DFT results

r2SCAN meta-GGA predicts that YLuW₂N₆ [C2/c, monoclinic] has an electron effective mass of 1.41 m_e. rVV10 predicts that a 2D sheet of PtTeSe₄ [P1̄, triclinic] (3-layer stack) (remark: doubtful: the gap is so narrow that the bands may be inverted) has an electron effective mass of 0.42 m_e. DFT (PBEsol) predicts that NaLi₃NpO₅ [Cm, monoclinic] (remark: doubtful) has an electron effective mass of 3.50 m_e. r2SCAN meta-GGA gives Ag₅F₃Br₂ [C2/m, monoclinic] an electron effective mass of 0.29 m_e. r2SCAN meta-GGA predicts that NaGaSe₂ [I4̄2d, tetragonal] has an electron effective mass of 0.24 m_e. TASK predicts that BaBi₂O₄ [R3̄m, rhombohedral] has an electron effective mass of 1.88 m_e. HSE06 hybrid DFT gives TlHF₂ [C2/m, monoclinic] an electron effective mass of 0.57 m_e. mBEEF predicts that Zn₂InPN₄ [Pmn2₁, orthorhombic] has an electron effective mass of 0.26 m_e.